TiAg2Al [P4/mmm] / EAM (force field) (remark: doubtful: it relaxed to a cell whose proportions differ from the given one's by over 8%) / C44: 36.19 GPa / ν_VRH: 0.378 / vL (polycrystal): 4.451 km s⁻¹ / polycrystalline transverse sound velocity: 1.974 km s⁻¹ / Debye temperature from elastic constants: 256.8 K
Sc2STe2 [R-3m] / r2SCAN+rVV10 / formation energy from the elements: -1.63 eV atom⁻¹
Nb4Mo8IrRh3 [Cm], +3% biaxial strain in the (001) plane / SevenNet-0 (machine-learned potential) / atomic volume: 16.7 A^3/atom
C18H12N4 [P-1, No. 2], at 0.5 GPa / SCC-DFTB+LJ (tight binding) (remark: doubtful) / reciprocal of the direction-averaged inverse hole effective mass: 2.501 m_0
PbGe4Se5 [Immm, No. 71] / DFT-LDA (remark: doubtful: it includes the strain energy of another functional's geometry) / formation energy from the elements: -0.31 eV atom⁻¹
Sr4PSbICl [P1, No. 1] / CAM-B3LYP (remark: doubtful: it includes the strain energy of another functional's geometry) / ΔE vs. P2/m order: 84.70 meV atom⁻¹
CdCoF5 [Immm, No. 71], spins alternating (001) planes / r2SCAN meta-GGA / atomic volume: 14.2 A^3/atom
TiSTe [P3m1, No. 156], +3.6% biaxial strain in the (0001) plane / r2SCAN+D3(BJ) / atomic volume: 24.5 A^3/atom
RuF2Cl2 [Cmmm, No. 65] / MS-PBEl (remark: not the ground state) / conduction-band effective mass: 2.48 m_0
Au3Zn [Immm], on the lattice of Au3Al / r2SCAN meta-GGA / ⟨dNN⟩: 2.699 Å / mean distance d_avg of the 8 nearest atoms from the Zn site: 2.726 Å
C2H3P [Cmc21, No. 36], on the lattice of C2H3As / vdW-DF-cx / theoretical lowest direct bandgap: 3.296 eV
C9H6AuClN3PS3 [P-1, No. 2], at 6 GPa / HISS (remark: doubtful) / conduction-band effective mass: 3.24 m_0
Na2PbI4 [Imma], Imma order with 46% unlike pairs / SCAN+rVV10 (remark: doubtful: it includes the strain energy of another functional's geometry) / ΔE vs. Cmmm order: 38.16 meV atom⁻¹
Ba2CoAuN2 [Pmmm, No. 47] / TASK / density of electronic states g(E) within roughly 0.4 eV on either side of the Fermi level: 0.359 states/eV per atom / maximum local spin moment: 1.650 μ_B
Ba2SrUO6 [R-3] / r2SCAN meta-GGA / formation energy from the elements: -3.34 eV atom⁻¹; vs expt.: Ba2SrUO6 (perovskite type): formation enthalpy = -3257.3 kJ/mol (298.15 K, solution calorimetry)
Si4CSn3 [R3m, No. 160] / r2SCAN meta-GGA / formation energy from the elements: 0.59 eV atom⁻¹
Re5In [Cmmm, No. 65] / DFT (PBEsol) / volumetric mass density: 18.90 g/cm3 / ⟨dNN⟩: 2.690 Å / cell parameter a: 3.973 Å / b: 11.57 Å / c-axis length: 3.998 Å / mean distance d_avg of the 12 nearest atoms from the In site: 2.830 Å
Sr3TiGeO7 [I4mm, No. 107], on the lattice of Sr3TiSnO7 / r2SCAN meta-GGA (remark: doubtful) / reciprocal of the direction-averaged inverse hole effective mass: 1.706 m_0
B2 PdAl, on the lattice of PdGa / PET-OMAD-S (machine-learned potential) / bulk elastic modulus: 140 GPa
Pd2Ni3In2 [C2/m], +1.5% shear strain between [100] and [010] / vdW-DF-cx / density of electronic states g(E) within roughly 0.2 eV on either side of the Fermi level: 0.718 states/eV per atom
Pt3TeS3Se2 [P3m1, No. 156], -2% biaxial strain in the (0001) plane / r2SCAN+D3(BJ) / theoretical energy gap: 0.00 eV
Ni5PdIn9 [P31m, No. 157] / DFT (PBEsol) / C33: 222.4 GPa / C44: 53.60 GPa / ν_VRH: 0.302 / vL (polycrystal): 4.463 km s⁻¹ / polycrystalline transverse sound velocity: 2.377 km s⁻¹ / Debye temperature from elastic constants: 303.2 K
FeCo5Li2 [I4/mmm, No. 139] / DFT-LDA / density of electronic states g(E) within roughly 0.2 eV on either side of the Fermi level: 1.044 states/eV per atom / spin polarisation near the Fermi level: -54.99 % / maximum local spin moment: 2.389 μ_B
Cs3Au2Cl3IBr [I-4m2, No. 119] / DFT (PBEsol) / formation energy from the elements: -1.15 eV atom⁻¹